Calculated properties

Calculations on Cr1 Mn2 Rh1 (P4/mmm) with r²SCAN yield a wavelength of the dip in reflectivity of 480 nm and a reflectance at the dip of 45 %.
Calculations on Rh1 Zr1 (Cmcm) with r²SCAN yield a wavelength of the dip in reflectivity of 410 nm and a reflectance at the dip of 47 %.
Calculations on B1 Se4 Y5 (I4/m) with r²SCAN yield a wavelength of the dip in reflectivity of 530 nm and a reflectance at the dip of 21 %.
Calculations on Mo1 Sb2 Sc6 (P-62m) with r²SCAN yield a wavelength of the dip in reflectivity of 450 nm and a reflectance at the dip of 43 %.
Calculations on Ge2 Pt2 Zn3 (P6_3/mmc) with r²SCAN yield a wavelength of the dip in reflectivity of 510 nm and a reflectance at the dip of 58 %.
Calculations on Ag2 Al1 In1 Pd2 Zr2 (P-4m2) with r²SCAN yield a wavelength of the dip in reflectivity of 440 nm and a reflectance at the dip of 37 %.
Calculations on ordered Ta0.4Nb0.6 (Fmmm) with r²SCAN yield a wavelength of the dip in reflectivity of 570 nm and a reflectance at the dip of 47 %.
With r²SCAN, we obtain for MoMn2PtN (P4/mmm) a wavelength of the dip in reflectivity of 400 nm and a reflectance at the dip of 41 %.
Calculations on Cu6 Ge2 P3 Sr2 (I4/mmm) with r²SCAN yield a wavelength of the dip in reflectivity of 720 nm and a reflectance at the dip of 35 %.
Calculations on Ba1 F1 Sn1 Te2 (P4/nmm) with r2SCAN+rVV10 yield a wavelength of the dip in reflectivity of 600 nm and a reflectance at the dip of 35 %.
Calculations on Al2 Cu4 Sc1 Zr1 (P4/mmm) with r²SCAN yield a wavelength of the dip in reflectivity of 440 nm and a reflectance at the dip of 34 %.
Calculations on MgNiRuP2 (I-4m2) with r²SCAN yield a wavelength of the dip in reflectivity of 420 nm and a reflectance at the dip of 36 %.
Calculations on Sc3RuRh2Ge3 (Amm2) with r²SCAN yield a wavelength of the dip in reflectivity of 520 nm and a reflectance at the dip of 44 %.
With r2SCAN+rVV10, we obtain for cupric telluride (P4/nmm) a wavelength of the dip in reflectivity of 480 nm and a reflectance at the dip of 11 %.
With r2SCAN+rVV10, we obtain for Hf2 Sb1 Te2 (R-3m) a wavelength of the dip in reflectivity of 730 nm and a reflectance at the dip of 28 %.
With r2SCAN+rVV10, we obtain for Sr2Sc2Bi2S (I4/mmm) a wavelength of the dip in reflectivity of 410 nm and a reflectance at the dip of 36 %.
Calculations on Au6 Rh1 Zr2 (C2/m) with r²SCAN yield a wavelength of the dip in reflectivity of 420 nm and a reflectance at the dip of 48 %.
Calculations on antiperovskite Fe3RhN (Pm-3m) with r²SCAN yield a wavelength of the dip in reflectivity of 400 nm and a reflectance at the dip of 48 %.
With r²SCAN, we obtain for ordered Sr0.5Ca0.5Si2 (P-3m1) a wavelength of the dip in reflectivity of 460 nm and a reflectance at the dip of 38 %.
With r²SCAN, we obtain for Al1 In1 O1 Y4 (Cmcm) a wavelength of the dip in reflectivity of 520 nm and a reflectance at the dip of 42 %.
With r²SCAN, we obtain for Au1 Cu1 Pt1 Ti1 (I-4m2) a wavelength of the dip in reflectivity of 440 nm and a reflectance at the dip of 52 %.
Calculations on Al3 Cu7 Y2 (P2/m) with r²SCAN yield a wavelength of the dip in reflectivity of 470 nm and a reflectance at the dip of 37 %.
With r²SCAN, we obtain for Al1 Cu2 (I4/mmm) a wavelength of the dip in reflectivity of 530 nm and a reflectance at the dip of 42 %.
With r²SCAN, we obtain for Ir2CuInB (P4/mmm) a wavelength of the dip in reflectivity of 440 nm and a reflectance at the dip of 38 %.
With r²SCAN, we obtain for La1 S1 Se1 (P4/nmm) a wavelength of the dip in reflectivity of 460 nm and a reflectance at the dip of 16 %.
Calculations on Pu2SbTe (P4/mmm) with r2SCAN+rVV10 yield a wavelength of the dip in reflectivity of 430 nm and a reflectance at the dip of 29 %.
Calculations on Ba3 Cu2 Sn4 (C2/m) with r²SCAN yield a wavelength of the dip in reflectivity of 540 nm and a reflectance at the dip of 35 %.
With r²SCAN, we obtain for Sr2IrSi (Amm2) a wavelength of the dip in reflectivity of 520 nm and a reflectance at the dip of 45 %.
With r²SCAN, we obtain for Ca1 Ga9 Mn2 (P6/mmm) a wavelength of the dip in reflectivity of 550 nm and a reflectance at the dip of 56 %.
Calculations on Na4HgTl3 (P-4m2) with r²SCAN yield a wavelength of the dip in reflectivity of 440 nm and a reflectance at the dip of 61 %.
Calculations on Ag1 Sc8 (I4/mmm) with r²SCAN yield a wavelength of the dip in reflectivity of 410 nm and a reflectance at the dip of 37 %.
With r²SCAN, we obtain for Ca1 O4 Pt2 (P4_2/mmc) a wavelength of the dip in reflectivity of 460 nm and a reflectance at the dip of 12 %.